At the DFT (PBEsol) level, the (100) surface of KNa4I5 [Immm] (6.9 Å film) shows an electron affinity of 2.4 eV.